Calculated properties

We ran r2SCAN meta-GGA on the (110) surface of L10 NiFe in P4/mmm (5.2 Å film) and found that its work function is 4.6 eV.
When the (100) tetragonal Co2HfSi2 surface in I4/mmm (film thickness 7.4 Å) is calculated with DFT (PBEsol), the work function is 4.7 eV.
We ran DFT (PBE) on the (010) surface of ZrTiSi2 in P21/m (7.4 Å film) and found that its work function is 3.7 eV.
When a sheet of ZrMoSe2Te2 in Pm (1 layer) is calculated with rev-vdW-DF2, the work function is 5.0 eV.
We ran DFT-LDA on the (110) tetragonal SnSi2 surface in I41/amd (film thickness 5.2 Å) and found that its work function is 4.5 eV.
When the (001) MoAlB MAB phase surface (film thickness 4.6 Å) is calculated with DFT (PBEsol), the work function is 4.4 eV.
When the (10-10) NiAs-type CrTe surface (film thickness 7.2 Å) is calculated with DFT (PBE), the work function is 4.5 eV.
When a sheet of HfTaSe4 in C2/m (2 layers) is calculated with r2SCAN+SOC, the work function is 4.9 eV.
When a (110)-oriented film of CuAl (thickness ≈ 10 Å, Au substituted for the outermost Al) is calculated with DFT (PBE), the work function is 4.9 eV.
When the (10-10) rhombohedral TiAlC2 surface in R-3m (film thickness 4.4 Å) is calculated with DFT (PBE), the work function is 3.7 eV.
When the (101) surface of ZnIn2 in I4/mcm (4.4 Å film) is calculated with DFT (PBE), the work function is 4.0 eV.
We ran SCAN on a (0001) film of NbSi2 (about 13 Å thick) and found that its work function is 4.1 eV.